{"compound": "YIr2Si2", "space_group": "I4/mmm", "method": "r2SCAN+rVV10", "magnetization M [μ_B/atom]": 0.0}
{"compound": "LaIrGa", "space_group": "I4_1md", "method": "r2SCAN meta-GGA", "cell volume per atom [Å³/atom]": 23}
{"compound": "K2HfSe3", "space_group": "C2/m", "method": "r2SCAN+rVV10", "cell volume per atom [Å³/atom]": 28}
{"compound": "CaLuReO6", "space_group": "P2", "method": "r2SCAN meta-GGA", "magnetization M [μ_B/atom]": 0.0}
{"compound": "CsMnBr4", "space_group": "P4/mbm", "method": "r2SCAN+U+rVV10", "calculated smallest direct gap [eV]": 0.61}
{"compound": "NaMgF3", "space_group": "Cmcm", "method": "r2SCAN, of the electrons alone, at long wavelengths", "refractive index n": 1.390, "optical anisotropy Δn": 0.009, "expt.": "NaMgF3 (neighborite, Pnma): refractive index 1.364 (at 589 nm, mean index), size of the birefringence 0.003 (at 589 nm)"}
{"compound": "NbGeSb", "space_group": "P4/nmm", "method": "DFT (PBEsol)", "magnetization M [μ_B/atom]": 0.0}
{"compound": "TaOI2", "space_group": "Pmmn", "system": "temperature: 300", "method": "Boltzmann equation in PET-OMAD, on a structure that the potential relaxed and DFT didn't", "mean phonon thermal conductivity κph at room temperature from the Peierls-Boltzmann equation with a learned interatomic potential [W/(m K)]": 8.07, "average isotopically pure lattice thermal conductivity at room temperature (BTE, machine-learning potential) [W/(m K)]": 8.08, "average phonon linewidth-to-frequency ratio at room temperature from the Boltzmann transport equation with a machine-learned interatomic potential [%]": 1.7, "MLIP-BTE fraction of phonon thermal conductivity arising from intermode tunneling at room temperature [%]": 0.0, "four-phonon scattering rate normalized to the total rate for heat-carrying phonons at room temperature (BTE with MLP force constants) [%]": 10, "Λ50 at room temperature (phonon BTE, MLIP) [nm]": 26.9}
{"compound": "K2Au", "space_group": "I4/mcm", "method": "r2SCAN meta-GGA", "width of the transparency window above the lowest plasmon [eV]": 0.53, "hyperbolic window width ΔE [eV]": 0.09, "C* value in CIELAB colour space": 22, "L*": 59, "a* (CIE 1976 L*a*b*)": 11, "b* color value (+ yellow, − blue)": 19}
{"compound": "CaNiGa3Ge", "space_group": "I4mm", "method": "r2SCAN meta-GGA", "ΔEf [eV atom⁻¹]": -0.4}
{"compound": "Hg2SbF6", "space_group": "C2/m", "method": "r2SCAN+D4", "cell volume per atom [Å³/atom]": 18}
{"compound": "KNaS", "space_group": "Pnma", "method": "r2SCAN meta-GGA", "remark": "without LO-TO splitting", "maximum zone-center phonon frequency (no LO-TO splitting) [cm⁻¹]": 230}
{"compound": "Pt3Ga2Al3Si", "space_group": "P3m1", "method": "r2SCAN meta-GGA", "hyperbolic window width ΔE [eV]": 0.00, "C* value in CIELAB colour space": 44, "L*": 91, "a* (CIE 1976 L*a*b*)": -8, "b* color value (+ yellow, − blue)": 44, "smallest principal plasma frequency ħω_p [eV]": 5.58}
{"compound": "Mg2PdGa", "space_group": "F-43m", "method": "r2SCAN meta-GGA", "median-to-maximum ratio of the plasma frequencies along the three principal axes": 1}
{"compound": "ZnNi(CN)4", "space_group": "P4/nmm", "method": "r2SCAN meta-GGA", "crystallographic density Dx [g/cc]": 2.21, "formation energy ΔEcp relative to the most competing phases [meV per atom]": 258, "E_coh [eV atom⁻¹]": 5.39}
{"compound": "Cs2TlBiF6", "space_group": "R-3", "method": "HSE06 hybrid DFT", "calculated smallest direct gap [eV]": 4.07}